DFT results

With r²SCAN+rVV10, we obtain for YBiSnO6 (yttrium bismuth tin oxide) (#163) a volume of 14 Å³/atom.